Computed values

molybdenum boron carbide (#63) by PBE0 => unit cell dimension a 3.076 angstrom, unit-cell parameter b 17.321 angstrom, length of lattice vector c 3.042 angstrom
Heusler Rh<sub>2</sub>CuSn by HSE06 => unit cell dimension a 6.144 angstrom [measured: a = 6.146 Å (Heusler)]